First-principles data

PBEsol on HSE06 geometries run on hexagonal boron nitride, (Si_B–V_B) defect complex, at the measured lattice, charge -3, spin 1/2, about C1 symmetry, nucleus: N with 3 B at 1.44 to 1.47 Å, 3.27 Å from the atom with the most spin finished: isotropic ¹⁴N hyperfine coupling a = 5.74 MHz, axial ¹⁴N hyperfine coupling b (A∥ = a + 2b) = 1.18 MHz, quadrupole coupling eQVzz/h of ¹⁴N = -0.14 MHz, net spin on the atom (in its Voronoi cell) = 0.031 electrons
r2SCAN on HSE06 geometries run on aluminum nitride, point defect W_Al, charge +1, spin 1, about C3v symmetry, nucleus: N with 4 Al at 1.91 to 1.99 Å and 1 W at 2.72 Å, 2.72 Å from the atom with the most spin (remark: in a test radical the isotropic part was over 25% off the all-electron value) finished: isotropic ¹⁴N hyperfine coupling a = 0.10 MHz, axial ¹⁴N hyperfine coupling b (A∥ = a + 2b) = -0.04 MHz
HSE06 run on gallium nitride, (In_Ga–V_N) defect complex, charge 0, spin 1/2, about Cs symmetry, nucleus: N with 4 Ga at 1.94 to 1.96 Å, 1.95 Å from the atom with the most spin, mean of 2 alike finished: isotropic ¹⁴N hyperfine coupling a = 9.75 MHz, axial ¹⁴N hyperfine coupling b (A∥ = a + 2b) = 1.10 MHz, quadrupole coupling eQVzz/h of ¹⁴N = 0.35 MHz, field-gradient asymmetry η = 0.73, net spin on the atom (in its Voronoi cell) = 0.023 electrons, net s spin on the atom (in its PAW sphere) = 0.003 electrons
PBEsol on HSE06 geometries run on β-silicon nitride, (Si_N–Ti_Si) defect complex, charge +3, spin 1, on the N site with 3 Si at a mean 1.74 Å, about Cs symmetry, nucleus: N with 3 Si at 1.74 to 1.78 Å and 1 Ti at 2.59 Å, 2.59 Å from the atom with the most spin, mean of 2 alike finished: isotropic ¹⁴N hyperfine coupling a = 2.64 MHz, axial ¹⁴N hyperfine coupling b (A∥ = a + 2b) = 0.39 MHz, quadrupole coupling eQVzz/h of ¹⁴N = -1.52 MHz, net spin on the atom (in its Voronoi cell) = 0.020 electrons